DFT results

[GGA-PBEsol] orthorhombic CuY2Mg2 (space group Ibam), (100) face, 12.7 Å film: vacuum work function = 2.96 eV